Calculated properties

crystal, symmetry, case, method, remark, result
hexagonal Co3Sc2Si, "P6_3/mmc, hexagonal", -, GGA-PBEsol, -, density of states within about 0.4 eV of the Fermi energy 0.948 states/eV per atom; G_VRH 86.96 GPa; E_Hill 223.1 GPa; stiffness matrix element C11 316.4 GPa; stiffness matrix element C12 90.40 GPa; stiffness matrix element C13 107.8 GPa
tetragonal AlRh2Nb2Sb, "I-42d, tetragonal", at the lattice parameters of Nb2Rh2InSb, TPSSh, -, calculated minimum direct band gap 0.739 eV
MgFeCu2N, P4/mmm, -, r²SCAN, -, volume 12.1 Å3/atom
orthorhombic MnNF, "Pmn2_1, orthorhombic", -, r²SCAN, -, net spin moment 0.00 μ_B/atom
tetragonal Fe2Ba2OSe2Cl2, "I4/mmm, tetragonal", -, LDA, -, density of states within about 0.2 eV of the Fermi energy 0.556 states/eV per atom; spin polarization near EF -80.72 %; highest spin magnetic moment among all atomic sites 3.416 Bohr magnetons
tetragonal ordered Mn3Si0.5Ge0.5C, "I-42m, tetragonal", "+3% (001) biaxial strain, out-of-plane dimension fixed", HSE, doubtful: it relaxed to a cell whose proportions differ from the given one's by over 8%, net spin moment 2.43 μ_B/atom
CO2-III, "Cmce, orthorhombic", pressure: 4 GPa, HSE06+D3, -, calculated band gap 8.61 eV
HfMo2O8, P-3m1, -, rVV10, doubtful: it relaxed to a cell whose proportions differ from the given one's by over 8%, volume 16.0 Å3/atom
monoclinic PdNb, "P2/m, monoclinic", -, BLYP, -, density of states within about 0.2 eV of the Fermi energy 0.750 states/eV per atom
orthorhombic CuMnZr2, "Immm, orthorhombic", -, MACE-MPA-0 (machine-learned potential), -, G_VRH 42.30 GPa; E_Hill 111.0 GPa; highest phonon frequency at q = 0 for the cell used in the calculation 184.7 cm^-1; energy difference ΔE with respect to the P4/mmm arrangement having 33% dissimilar-atom pairs 38.04 meV atom⁻¹; Poisson's ratio (Voigt–Reuss–Hill average) 0.313; longitudinal sound velocity vl (polycrystalline) 4.601 km s⁻¹
monoclinic Cu11Ir, "C2/m, monoclinic", -, r²SCAN+rVV10, -, formation energy 0.03 eV atom⁻¹
tetragonal RuTa, -, -, MS-B86bl, -, density of states within about 0.2 eV of the Fermi energy 0.958 states/eV per atom; Fermi-surface average of vF 5.053 10⁵ m/s
trigonal CoInMgCl6, "P312, trigonal", -, HSE, -, calculated band gap 1.44 eV
hexagonal AlNi3U2, "P6_3/mmc, hexagonal", [11-20] axis strained uniaxially by +2.4%, GGA-PBEsol, -, net spin moment 0.38 μ_B/atom
tetragonal GaNi3Pd4, "I4/mmm, tetragonal", -, MS-PBEl, -, net spin moment 0.39 μ_B/atom
trigonal IrSr6O, "P-31m, trigonal", [0001] axis strained uniaxially by +0.8%, r²SCAN, -, density of states within about 0.2 eV of the Fermi energy 0.629 states/eV per atom; energy difference ΔE with respect to the unstrained lattice 0.509 meV atom⁻¹; uniaxial normal stress (compression negative) 0.476 GPa
tetragonal Ta5Nb2, "I4/mmm, tetragonal", -, MGGAC, -, calculated band gap 0.00 eV
tetragonal In2Pd, "I4/mcm, tetragonal", -, BLYP, -, incompressibility 51 GPa
VPd5, Cmmm, "-2.4% biaxial strain in the (100) plane, other dimensions held", LDA, -, net spin moment 0.08 μ_B/atom
cubic ReSTe, "F-43m, cubic", "+3% strain along [110], no Poisson relaxation", HSE, -, calculated minimum direct band gap 0.938 eV
SnBiSe3, R-3, -1.6% biaxial strain in the (0001) plane, r²SCAN+D3(BJ), -, volume 28.8 Å3/atom
PbSnSeTe, P63mc, -, rev-vdW-DF2, -, formation energy -0.22 eV atom⁻¹
orthorhombic FeZr2Hf4As2, "Amm2, orthorhombic", "-3% strain along [010], no Poisson relaxation", HSE, -, calculated band gap 0.00 eV
monoclinic Pb11SnCu2Ni6, "Pm, monoclinic", -, HSE, -, volume 21.4 Å3/atom